Computed values

According to rev-vdW-DF2, NH adsorbed on the Rh(111) surface precovered with 4.0 × 10^14 C atoms/cm² (1.01 nm² cell) (remark: the layer rearranges into a higher form than its reference, and a lower one may exist) has a d(N_ads–Rh_surf), shortest of 1.97 Å and a length of the N–H bond in the adsorbed state of 1.03 Å.